DFT results

| compound | symmetry | case | theory | remark | result | experiment |
|---|---|---|---|---|---|---|
| hexagonal Ti5Ge3 | P6_3/mcm, hexagonal | - | rev-vdW-DF2 | - | electronic density of states near the Fermi level (within about 0.4 eV) 0.745 states/eV per atom | - |
| orthorhombic AgAuAl | Fmm2, orthorhombic | - | GAM | doubtful: it relaxed to a cell whose proportions differ from the given one's by over 8% | volume 17.2 Å³/atom | - |
| orthorhombic Sc3PtC | Imma, orthorhombic | neutral Sc-site vacancy (13-fold site), 30-atom cell, from the pure elements | r2SCAN meta-GGA | doubtful: a label or description may not fit the structure that was computed | defect formation enthalpy ΔHf 3.64 eV | - |
| (100)-oriented orthorhombic CdZn2Te3 surface | Cmc2_1, orthorhombic | 13.1 Å film | DFT (PBEsol) | - | E_vac − E_VBM 5.33 eV | - |
| (010)-oriented R-Nb2O5 surface | C2/m, monoclinic | 7.6 Å film | HSE06 hybrid DFT | - | CBM depth below vacuum 3.46 eV | Nb2O5 (phase not stated): electron affinity = 4.33 eV |
| hexagonal SrPtGa | P6_3/mmc, hexagonal | Cd substituting for Ga, 1 in 8 | DFT-LDA | - | electronic density of states near the Fermi level (within about 0.4 eV) 0.541 states/eV per atom | - |
| (010)-oriented monoclinic Sc6PtSe5 surface | C2/m, monoclinic | 11.5 Å film | DFT (PBEsol) | - | surface energy γ 0.99 J m-2 | - |
| Cu2Ni3Ge2 | R-3m | (10-11) surface, 10.1 Å film | DFT (PBEsol) | - | surface energy γ 1.96 J m-2 | - |
| (110)-oriented tetragonal Fe6CoPt2Ni surface | P4mm, tetragonal | 5.8 Å film | r2SCAN meta-GGA | - | electronic density of states near the Fermi level (within about 0.2 eV) 0.617 states/eV per atom; max. atomic spin moment ms 3.446 Bohr magnetons | - |
| monoclinic Sn2GeSi | Pm, monoclinic | Sb substituting for Sn (site 4 of 6), 1 in 12 | PET-OMat-S (machine-learned potential) | - | ΔE_sub 0.39 eV | - |
| L12-ordered CoPt3 | - | Ga substituting for Pt, 4.17% Ga | DFT (PBEsol) | - | electronic density of states near the Fermi level (within about 0.4 eV) 1.269 states/eV per atom; spin polarization P close to the Fermi level -45.93 %; total magnetization of the cell 21.94 Bohr magnetons; max. atomic spin moment ms 1.921 Bohr magnetons | - |
| SnSi4CGe4 | I-4m2 | P substituting for C, 1 in 5 | DFT (PBEsol) | - | ΔE_sub -3.30 eV | - |
| tetragonal Cu3BiS4 | I-42m, tetragonal | - | HSE06 hybrid DFT | - | electronic density of states near the Fermi level (within about 0.4 eV) 0.379 states/eV per atom | - |
| (100)-oriented orthorhombic SrAuIn surface | Pnma, orthorhombic | 11.5 Å film | HSE12s | doubtful: it includes the strain energy of another functional's geometry | surface energy γ 0.82 J m-2 | - |
| (001)-oriented monoclinic CaYAgS3 surface | P2_1/m, monoclinic | 8.8 Å film | DFT (PBEsol) | - | CBM depth below vacuum 3.91 eV | - |
| monoclinic Cd3TeSe2 | C2, monoclinic | - | HSE06 hybrid DFT | doubtful: it includes the strain energy of another functional's geometry | mixing energy relative to CdTe and CdSe in the P3121 structure 12.49 meV atom⁻¹ | - |